DFT results

crystal & space group & method & principal EFG component V$_{zz}$ at the Mg site [×10²¹ V/m²] & EFG asymmetry parameter η at the Mg site & magnitude of the Mg quadrupole coupling constant [MHz] & highest zero-field quadrupole resonance frequency of the Mg nuclei [MHz] \\
\hline
Er-Mg-Ag compound ErMgAg & P$\bar{6}$2m & r²SCAN & -0.18 & 0.37 & 0.866 & 0.253 \\